DFT results

We ran r2SCAN+rVV10 on a free-standing (100) film of 6 cation layers cut from β (C2/m) Ga2O3 (indexed on a 12.2 × 3.0 × 5.8 Å cell, 2×1 cell, with 1 NH3 taken up on each face per 35 Å² cell) (remark: not checked against measurements) and found that its diagonal component of the surface stress tensor along the 6.08 Å cell edge (tension positive) is 2.07 N/m, its transverse surface stress (90° to the 6.08 Å cell axis, tensile > 0) is 1.71 N/m and its absolute value of the shear surface stress τxy with x parallel to the 6.08 Å lattice vector is 0.00 N/m.